chlorine-passivated silicon (111) surface, reaction AsH3(g) + Cl* → AsH2* + HCl(g) (exchange with a surface group; the two bonds swap partners) at a surface Si atom, 1.15 nm² surface cell; transition-state theory on RPBE//r²SCAN+rVV10 (remark: not checked against measurements); lg(r/s⁻¹) per vacant site for reaction from the gas phase at 400 °C and 1 Torr -23.4; lg(r/s⁻¹) per vacant site for reaction from the gas phase at 600 °C and 1 Torr -17.5; lg(r/s⁻¹) per vacant site for reaction from the gas phase at 800 °C and 1 Torr -13.8; lg(r/s⁻¹) per vacant site for reaction from the gas phase at 1000 °C and 1 Torr -11.2